Computed values

formula, symmetry, theory, CIE 1976 lightness, color coordinate a*, b*, CIELAB chroma C*
Cu₄Au₃Zn₄, No. 71, r²SCAN, 90, 0.00, 24, 24
Mg2Ag6In, P42/mnm, r²SCAN, 88, 2, 1, 2